silver palladium oxide (Ag2PdO3) [Imma] / r2SCAN / net spin moment 0.0 μB per atom
GeLi2O4Zn [Pmn21] / PBEsol / net spin moment 0.0 μB per atom